First-principles data

crystal; symmetry; functional; remark; formation energy per atom [eV/atom]
AlB2N3; P63/mmc; DFT (LDA); doubtful: it includes the strain energy of another functional's geometry; -0.01
LiF2; Cmce; rVV10; -; -2.01
GeZnTe2; R-3m; SevenNet-0 (machine-learned potential); -; -0.15
LaSc4InN6; C2/m; DFT-PBEsol; -; -1.50
In3B4As3Sb4; R3m; DFT-PBE; -; 0.33
Na6CS; P-6m2; DFT-PBEsol; -; 0.15
Pt3Ni3Pb2; P-4m2; PET-OMat-S (machine-learned potential); -; 0.02
ordered Cd0.2Hg0.8S; R3m; DFT-PBEsol; -; -0.26